DFT results

At the r2SCAN level, IrPtSi$_2$ (space group Pmc2$_1$) (3 + 3 superlattice) shows a mean distance from Ir to its 10 nearest neighbours of 2.641 Å.